InAl3P4 in P-43m, interstitial Pd, an ordered alloy, in the growth that favours it most, with chemical potentials relative to the elements of -0.79 eV for Pd; r2SCAN with HSE06 band edges (remark: a lower state may be missing; an unsure finite-size correction; not checked against measurements); ΔEf(q = +3) with the Fermi energy at the VBM: 1.79 eV
B-O5Ta2 in C2/c, Co interstitial, using elemental reference phases for the atomic chemical potentials; hybrid DFT (HSE06) (remark: a lower state may be missing; an unsure finite-size correction; a hybrid suits this metal reservoir poorly; not checked against measurements); ΔEf(q = +5) with the Fermi energy at the VBM: -8.85 eV
rock-salt PbSe in Fm-3m, Ir substitutional on Pb, best-case growth conditions for incorporation, μ_Ir = 0 eV and μ_Pb = -0.71 eV with the elemental standard states as zero; r2SCAN+rVV10 with HSE06 band edges (remark: not checked against measurements); ΔEf(q = +1) with the Fermi energy at the VBM: 1.57 eV; ΔEf(q = -3) with the Fermi energy at the VBM: 4.66 eV; defect formation energy with EF halfway between the VBM and CBM: 1.93 eV
ordered GeSe0.25S0.75 in P-1, Ni interstitial, chemically ordered alloy, growth conditions giving the lowest formation energy, Δμ(Ni) = -0.74 eV with respect to elemental Ni; r2SCAN+rVV10 with HSE06 band edges (remark: a lower state may be missing; not checked against measurements); ΔEf(q = +2) with the Fermi energy at the VBM: 0.64 eV; ΔEf(q = +1) with the Fermi energy at the VBM: 0.85 eV; ΔEf(q = 0) with the Fermi energy at the VBM: 1.39 eV; ΔEf(q = -1) with the Fermi energy at the VBM: 3.05 eV; ΔEf(q = -2) with the Fermi energy at the VBM: 4.09 eV; defect formation energy with EF halfway between the VBM and CBM: 1.39 eV
ordered In0.5Al0.5P in P-4m2, As substitutional on P, best-case growth conditions for incorporation, μ_As = -0.02 eV and μ_P = 0 eV with the elemental standard states as zero; r2SCAN with HSE06 band edges (remark: not checked against measurements); ΔEf(q = 0) with the Fermi energy at the VBM: 0.17 eV; defect formation energy with EF halfway between the VBM and CBM: 0.17 eV
HfO2 in Pca21, Ir substitutional on Hf, best-case growth conditions for incorporation, μ_Ir = -0.66 eV and μ_Hf = -9.15 eV with the elemental standard states as zero; r2SCAN with HSE06 band edges (remark: not checked against measurements); ΔEf(q = -4) with the Fermi energy at the VBM: 17.60 eV
galena (PbS) in Fm-3m, Ir substitutional on Pb, best-case growth conditions for incorporation, μ_Ir = 0 eV and μ_Pb = -0.47 eV with the elemental standard states as zero; r2SCAN+rVV10 with HSE06 band edges (remark: not checked against measurements); ΔEf(q = +1) with the Fermi energy at the VBM: 1.53 eV; ΔEf(q = -1) with the Fermi energy at the VBM: 3.55 eV; ΔEf(q = -2) with the Fermi energy at the VBM: 4.14 eV; ΔEf(q = -3) with the Fermi energy at the VBM: 4.74 eV; defect formation energy with EF halfway between the VBM and CBM: 1.93 eV
Aurivillius-phase SrBi2Ta2O9 in Cmc21, As on O's site, on the 8b site with 1 Ta neighbours at a mean 1.89 Å, in the growth that favours it most, with chemical potentials relative to the elements of -0.01 eV for As and -2.22 eV for O; r2SCAN with HSE06 band edges (remark: not checked against measurements); ΔEf(q = +6) with the Fermi energy at the VBM: -11.96 eV; ΔEf(q = +5) with the Fermi energy at the VBM: -10.07 eV; ΔEf(q = +3) with the Fermi energy at the VBM: -4.77 eV; ΔEf(q = +1) with the Fermi energy at the VBM: 1.20 eV; ΔEf(q = 0) with the Fermi energy at the VBM: 3.82 eV; ΔEf(q = -1) with the Fermi energy at the VBM: 6.07 eV
ordered ZnSe0.25S0.75 in P-43m, Gd substitutional on Zn, ordered alloy, under the most favorable growth conditions for the defect, Δμ_Gd = -3 eV and Δμ_Zn = 0 eV relative to the elemental phases; r2SCAN with HSE06 band edges (remark: the guest's 4f shell is frozen; not checked against measurements); ΔEf(q = +1) with the Fermi energy at the VBM: -0.30 eV; ΔEf(q = -1) with the Fermi energy at the VBM: 5.66 eV; defect formation energy with EF halfway between the VBM and CBM: 1.22 eV
MgZnSe2 in P-4m2, Ta on Zn's site, an ordered alloy, in the growth that favours it most, with chemical potentials relative to the elements of -0.11 eV for Ta and -0.21 eV for Zn; r2SCAN+rVV10 with HSE06 band edges (remark: the defect may not keep this charge in a larger cell; not checked against measurements); ΔEf(q = -2) with the Fermi energy at the VBM: 9.89 eV
wurtzite BeO, Se substitutional on O, best-case growth conditions for incorporation, μ_Se = 0 eV and μ_O = -4.08 eV with the elemental standard states as zero; r2SCAN with HSE06 band edges (remark: not converged with the cell's size; an unsure finite-size correction; not checked against measurements); ΔEf(q = +5) with the Fermi energy at the VBM: -1.05 eV; ΔEf(q = +4) with the Fermi energy at the VBM: -1.10 eV; ΔEf(q = +3) with the Fermi energy at the VBM: -0.29 eV
Al7BN8 in Cm, P substitutional on N, chemically ordered alloy, host site 2a with 1 B/3 Al coordination, d_avg = 1.83 Å, in the growth limit that most favors the defect, μ_P = 0 eV and μ_N = -1.76 eV vs. the elements; r2SCAN with HSE06 band edges (remark: an unsure finite-size correction; the host itself is unstable; the chemical potentials are unsure; not checked against measurements); ΔEf(q = +6) with the Fermi energy at the VBM: -4.38 eV
rhombohedral Sb2Te3, Ba substitutional on Sb, best-case growth conditions for incorporation, μ_Ba = -4 eV and μ_Sb = 0 eV with the elemental standard states as zero; r2SCAN+rVV10 with HSE06 band edges + a hydrogenic model with r2SCAN's band mass (remark: an unsure finite-size correction; not checked against measurements); ΔEf(q = 0) with the Fermi energy at the VBM: 1.10 eV
ordered Mg0.125Zn0.875Se in F-43m, Y substitutional on Mg, ordered alloy, under the most favorable growth conditions for the defect, Δμ_Y = -2.95 eV and Δμ_Mg = -1.24 eV relative to the elemental phases; r2SCAN with HSE06 band edges (remark: not checked against measurements); ΔEf(q = +1) with the Fermi energy at the VBM: -0.30 eV; ΔEf(q = -1) with the Fermi energy at the VBM: 5.30 eV; defect formation energy with EF halfway between the VBM and CBM: 0.95 eV
ordered AlSb0.125As0.875 in F-43m, Cl substitutional on As, ordered alloy, 24g, 4 Al first neighbours averaging 2.47 Å, optimal growth conditions for this defect, elemental-referenced chemical potentials -2.37 eV for Cl and -1.25 eV for As; r2SCAN with HSE06 band edges (remark: not checked against measurements); ΔEf(q = +2) with the Fermi energy at the VBM: 0.28 eV; ΔEf(q = +1) with the Fermi energy at the VBM: 1.62 eV; ΔEf(q = 0) with the Fermi energy at the VBM: 2.17 eV; ΔEf(q = -2) with the Fermi energy at the VBM: 6.34 eV; defect formation energy with EF halfway between the VBM and CBM: 1.94 eV
HfZrO4 in Cmmm, La on Zr's site, with the pure elements as reservoirs; hybrid DFT (HSE06) (remark: a hybrid suits this metal reservoir poorly; not checked against measurements); ΔEf(q = +1) with the Fermi energy at the VBM: 3.38 eV
ordered In0.25Al0.75As in P-43m, Ti substitutional on Al, ordered alloy, under the most favorable growth conditions for the defect, Δμ_Ti = -1.36 eV and Δμ_Al = -0.47 eV relative to the elemental phases; r2SCAN with HSE06 band edges (remark: not checked against measurements); ΔEf(q = +1) with the Fermi energy at the VBM: 0.67 eV; ΔEf(q = 0) with the Fermi energy at the VBM: 1.53 eV; ΔEf(q = -1) with the Fermi energy at the VBM: 3.22 eV; defect formation energy with EF halfway between the VBM and CBM: 1.53 eV
zircon-type O4SiZr, Be substitutional on Si, best-case growth conditions for incorporation, μ_Be = -4.85 eV and μ_Si = -7.11 eV with the elemental standard states as zero; r2SCAN with HSE06 band edges + a polaron self-interaction correction (remark: not checked against measurements); ΔEf(q = -1) with the Fermi energy at the VBM: 5.15 eV
Dy2O3 in Ia-3, Se on O's site, in the growth that favours it most, with chemical potentials relative to the elements of 0 eV for Se and -2.11 eV for O; r2SCAN with HSE06 band edges (remark: an unsure finite-size correction; the guest's 4f shell is frozen; not checked against measurements); ΔEf(q = +6) with the Fermi energy at the VBM: -4.37 eV; ΔEf(q = +5) with the Fermi energy at the VBM: -3.55 eV; ΔEf(q = +4) with the Fermi energy at the VBM: -3.38 eV
ordered Mg0.75Cd0.25Te in P-43m, As interstitial, chemically ordered alloy, growth conditions giving the lowest formation energy, Δμ(As) = 0 eV with respect to elemental As; r2SCAN+rVV10 with HSE06 band edges (remark: a lower state may be missing; an unsure finite-size correction; not checked against measurements); ΔEf(q = +4) with the Fermi energy at the VBM: 1.00 eV
luzonite Ga3AlAs4 in P-43m, Co on Ga's site, an ordered alloy, in the growth that favours it most, with chemical potentials relative to the elements of -0.17 eV for Co and -0.56 eV for Ga; r2SCAN with HSE06 band edges (remark: not converged with the cell's size; not checked against measurements); ΔEf(q = 0) with the Fermi energy at the VBM: 1.72 eV
tetragonal O3PbTi, Si substitutional on O, at the 1b Wyckoff position, CN = 1 (Ti), d_avg = 1.76 Å, growth conditions most favourable for incorporation, Δμ(Si) = -3.77 eV, Δμ(O) = -2.69 eV, zero = pure element; r2SCAN with HSE06 band edges (remark: a lower state may be missing; not checked against measurements); ΔEf(q = +4) with the Fermi energy at the VBM: -0.28 eV; ΔEf(q = 0) with the Fermi energy at the VBM: 9.05 eV; ΔEf(q = -2) with the Fermi energy at the VBM: 13.33 eV
Al3N4Y in Cm, Sc substitutional on Al, ordered alloy, 2a site coordinated by 4 N at an average distance of 1.95 Å, under the growth conditions most favorable for this defect, Δμ_Sc = -3.33 eV and Δμ_Al = -2.23 eV relative to the elemental phases; r2SCAN with HSE06 band edges (remark: the host itself is unstable; the chemical potentials are unsure; not checked against measurements); ΔEf(q = 0) with the Fermi energy at the VBM: 0.15 eV; ΔEf(q = -1) with the Fermi energy at the VBM: 4.38 eV; defect formation energy with EF halfway between the VBM and CBM: 0.15 eV
orthorhombic Sb2Se3, Ta interstitial, optimal growth conditions for doping, Ta at -1.85 eV on a chemical-potential scale where the pure element is 0; r2SCAN+rVV10 with HSE06 band edges (remark: a lower state may be missing; the guest may have taken a host atom's site; not checked against measurements); ΔEf(q = +2) with the Fermi energy at the VBM: 0.60 eV